berndtite (SnS2) [P-3m1], 2D slab, 1 layer thick by PBE+D3(BJ) -> energy of cleavage 0.32 J/m^2
Al2TeSe [R3m], 2D slab, number of layers: 4 by MACE-MPA-0+D3(BJ) (machine-learned potential) -> energy of cleavage 0.25 J/m^2
C [R-3m], sheet, 2 layers by rVV10 -> energy of cleavage 0.45 J/m^2
Cd2ZnCl6 [C2/m], sheet, 1 layer by PET-OMAD-S+D3(BJ) (machine-learned potential) -> energy of cleavage 0.28 J/m^2
NbWS4 [Pmma], 2D slab, 1 layer thick by rev-vdW-DF2 -> energy of cleavage 0.40 J/m^2
4H-PbI2, 2D slab, number of layers: 3 by r2SCAN+D3(BJ) -> energy of cleavage 0.17 J/m^2
Mg4H2O5 [P-3m1], 2D slab, number of layers: 2 by PET-OMAD-S+D3(BJ) (machine-learned potential) -> energy of cleavage 0.95 J/m^2
PtPBr [P3m1], 2D slab, number of layers: 2 by DFT-LDA (remark: doubtful: it includes the strain energy of another functional's geometry) -> energy of cleavage 0.17 J/m^2
BN [P-6m2], 2D slab, number of layers: 4 by DFT-LDA -> energy of cleavage 0.34 J/m^2
B2CTe [R3m], 2D slab, number of layers: 3 by rVV10 -> energy of cleavage 0.69 J/m^2
PbZnSe2 [R3m], 2D slab, number of layers: 2 by PET-MAD-S 1.6+D3(BJ) (machine-learned potential) -> energy of cleavage 0.29 J/m^2
ZnCl2 [P4_2/nmc], 2D slab, number of layers: 5 by vdW-DF-cx -> energy of cleavage 0.26 J/m^2